Crystal  Symmetry  System  Functional  Remark  Result
Fe₅Al₂C₃  R3̄m  -  r2SCAN  -  density of states within about 0.2 eV of the Fermi level 0.388 states/eV per atom; spin polarisation near the Fermi level -40.79 %; largest spin moment on one atom 2.090 μB
PuSn₃  Pm3̄m  -  r2SCAN  not the ground state  density of states within about 0.2 eV of the Fermi level 0.958 states/eV per atom; mean Fermi velocity 3.406 10⁵ m/s; spin polarisation near the Fermi level 54.24 %; largest spin moment on one atom 5.275 μB
MoRh  Cmmm  lattice fixed to that of NbRh  r2SCAN  -  density of states within about 0.2 eV of the Fermi level 0.892 states/eV per atom; mean Fermi velocity 3.533 10⁵ m/s
V₆O  P3̄1m  lattice fixed to that of Fe₆O  SCAN  -  density of states within about 0.2 eV of the Fermi level 1.279 states/eV per atom
ZrTaRu₂  P4/mmm  +2.4% [100] uniaxial strain  SCAN+rVV10  -  density of states within about 0.2 eV of the Fermi level 0.910 states/eV per atom; mean Fermi velocity 3.054 10⁵ m/s; uniaxial stress, positive in tension 4.240 GPa
Ti₂Cu₂WRu₃  P4mm  lattice fixed to that of Ta₂Ti₂WRu₃  PBEsol  -  density of states within about 0.2 eV of the Fermi level 0.692 states/eV per atom; shear modulus (Hill average) 60.36 GPa; Young's modulus (Hill average) 151.3 GPa; elastic constant C11 173.0 GPa; elastic constant C13 82.75 GPa; elastic constant C33 136.8 GPa
RuNiCo₆  Pmm2  -  BEEF-vdW  -  density of states within about 0.2 eV of the Fermi level 1.051 states/eV per atom; spin polarisation near the Fermi level -28.84 %; largest spin moment on one atom 1.648 μB
MnZn₂InN  P4/mmm  lattice fixed to that of MnCo₂InN  HSE06  -  density of states within about 0.2 eV of the Fermi level 0.158 states/eV per atom; spin polarisation near the Fermi level 55.17 %; largest spin moment on one atom 3.208 μB